Computed values

With PBEsol, we obtain for SrPtGa₂Si (I4mm) (in the unit cell of SrPtAl₂Si) a density of states within about 0.2 eV of the Fermi energy of 0.383 states/eV per atom, a directionally averaged bare plasma frequency of 5.327 eV, an ωp (basal plane) of 5.404 eV, an intraband plasma energy for polarisation parallel to the c axis of 5.167 eV, a (ρλ)_avg over directions of 13.25 10⁻¹⁶ Ω m² and an in-plane ρλ product of 12.58 10⁻¹⁶ Ω m².